Simulation summary

Task: estimate the DFT (PBEsol) result for a neutral vacant Au site (Va_Au) in Ni2AuSn (Fm-3m, cubic) (relative to the pure elements, supercell of 32 atoms).
Answer: defect formation energy 1.1 eV

Q: What does r2SCAN+D3(BJ) give for a neutral vacant P site (Va_P) (site 1 of 4) in Al5P4As (R3m, rhombohedral) (relative to the pure elements, supercell of 30 atoms) (remark: doubtful: it includes the strain energy of another functional's geometry)?
A: The defect formation energy is 4.9 eV.

Q: What does DFT (PBE) give for a neutral Pt vacancy in orthorhombic PtSi (Pnma) (32-atom cell, Pt-rich) (remark: doubtful: it includes the strain energy of another functional's geometry)?
A: The defect formation energy is 1.4 eV.

Q: What does DFT (LDA) give for a neutral H interstitial in ZrN (I4/mmm) (under -3% of biaxial strain in the (001) plane, 32-atom cell, Zr-rich) (remark: doubtful: it includes the strain energy of another functional's geometry)?
A: The defect formation energy is 1.2 eV.

Task: estimate the rev-vdW-DF2 result for neutral Mo on the S site (Mo_S) (next to 3 Mo) in TiMoS4 (P-6m2, hexagonal) (relative to the pure elements, supercell of 24 atoms).
Answer: defect formation energy 3.8 eV

Q: What does r2SCAN+D3(BJ) give for a neutral vacant S site (Va_S) (site 4 of 4) in WMoS2Se2 (P3m1, trigonal) (relative to the pure elements, supercell of 36 atoms)?
A: The defect formation energy is 3.7 eV.

Q: What does SevenNet-l3i5 (machine-learned potential) give for a neutral vacant O site (Va_O) (site 2 of 5) in MgZn4O5 (R3m, rhombohedral) (relative to the pure elements, supercell of 30 atoms)?
A: The defect formation energy is 4.0 eV.

Task: estimate the SCAN result for a neutral Sn interstitial in Sn2SO3 (R-3m) (24-atom cell, from the pure elements) (remark: doubtful: it includes the strain energy of another functional's geometry).
Answer: defect formation energy 1.6 eV

Q: What does DFT (PBE) give for a neutral P vacancy in Al2AsP (P-4m2) (32-atom cell, from the pure elements)?
A: The defect formation energy is 4.3 eV.

Task: estimate the DFT (PBEsol) result for a neutral vacant O site (Va_O) (next to 1 Sn) in Ba3ZrSnO7 (I4mm, tetragonal) (relative to the pure elements, supercell of 24 atoms).
Answer: defect formation energy 4.6 eV

Task: estimate the vdW-DF result for a neutral vacant W site (Va_W) in TaWS4 (P-6m2, hexagonal) (relative to the pure elements, supercell of 24 atoms) (remark: doubtful: it includes the strain energy of another functional's geometry).
Answer: defect formation energy 5.4 eV

Q: What does rev-vdW-DF2 give for a neutral vacant Ta site (Va_Ta) in CrTaSe4 (P-6m2, hexagonal) (relative to the pure elements, supercell of 24 atoms) (remark: doubtful)?
A: The defect formation energy is 3.6 eV.

Task: estimate the revPBE+D3(BJ) result for a neutral vacant Se site (Va_Se) (3-fold site) in a sheet of Sb2Se3 (35-atom simulation cell, Se-rich chemical potentials) (remark: doubtful: it includes the strain energy of another functional's geometry).
Answer: defect formation energy 1.6 eV

Task: estimate the DFT (PBE) result for neutral Ge on the Si site (Ge_Si) (3-fold site) in Si2CGe (P3m1, trigonal) (relative to the pure elements, supercell of 36 atoms).
Answer: defect formation energy 0.1 eV

Q: What does PBEsol+D3(BJ) give for neutral Te on the Hg site (Te_Hg) in CdHgSeTe (Pmm2, orthorhombic) (relative to the pure elements, supercell of 32 atoms) (remark: doubtful: it includes the strain energy of another functional's geometry)?
A: The defect formation energy is 1.8 eV.

Q: What does DFT (PBE) give for neutral Ge on the Si site (Ge_Si) (next to 1 Ge and 3 Si) in GeSi3 (P3m1, trigonal) (in-plane strain: -1.5% biaxial, plane: (0001), cell size: 36 atoms, μ_Si at the Si-rich limit)?
A: The defect formation energy is -0.1 eV.

Q: What does DFT (PBE) give for a neutral Ga vacancy (site 1 of 3) in In2Ga3AlN6 (P3m1) (36-atom cell, from the pure elements)?
A: The defect formation energy is 7.0 eV.

Q: What does DFT (PBEsol) give for a neutral vacant Co site (Va_Co) in Co4Al3Fe (Im-3m, cubic) (relative to the pure elements, supercell of 32 atoms) (remark: doubtful: it includes the strain energy of another functional's geometry)?
A: The defect formation energy is 1.5 eV.

Q: What does r2SCAN+rVV10 give for neutral Sc on the In site (Sc_In) in ScInN2 (C2/m, monoclinic) (relative to the pure elements, supercell of 32 atoms) (remark: doubtful: it includes the strain energy of another functional's geometry)?
A: The defect formation energy is -4.6 eV.

Task: estimate the PET-OMat-S (machine-learned potential) result for a neutral vacant Au site (Va_Au) (next to 12 Au) in CuAu7 (Fm-3m, cubic) (32-atom simulation cell, Au-rich chemical potentials).
Answer: defect formation energy 0.2 eV

Q: What does DFT (PBE) give for a neutral Se-on-Hg antisite in Mg3HgS2Se2 (Pmm2) (32-atom cell, from the pure elements)?
A: The defect formation energy is 1.8 eV.

Task: estimate the WC result for a neutral vacant Zn site (Va_Zn) (site 3 of 5) in CdZn5O6 (P3m1, trigonal) (relative to the pure elements, supercell of 36 atoms) (remark: doubtful: it includes the strain energy of another functional's geometry).
Answer: defect formation energy 5.6 eV

Q: What does PET-OMat-S (machine-learned potential) give for neutral S on the Se site (S_Se) (site 1 of 5) in Cd3Hg3SSe5 (P3m1, trigonal) (relative to the pure elements, supercell of 36 atoms)?
A: The defect formation energy is 0.1 eV.

Task: estimate the MACE-MPA-0 (machine-learned potential) result for a neutral Sb-on-Al antisite (site 3 of 3) in GaAl3Sb4 (P1) (32-atom cell, from the pure elements).
Answer: defect formation energy 1.1 eV